DFT results

With r2SCAN ΔSCF on r2SCAN+rVV10 geometries, we obtain for an O atom (in O4Ru; bonded to Ru; accepting an H bond from O; one of 2 alike) of reacted RuO4 (turned into CH3O4Ru (with CH3 from the slab, on Si)) on α-cristobalite SiO2(101) with 2.4 OSiMe3 and 2.4 OH per nm² (coverage 0.61 per nm²) (remark: its lab check passed, but had no case like this; one of several forms of this termination; other products may be lower; less sure, as electrons probably drifted into a level that the hole pulls down) an EB(O 1s) (adsorbate-free surface E_vac = 0, calibrated to one experimental line) of 536.83 eV, an O 1s CLS relative to the substrate component of -0.44 eV and an O 1s core-level shift from the substrate line (final-state part only) of -2.07 eV.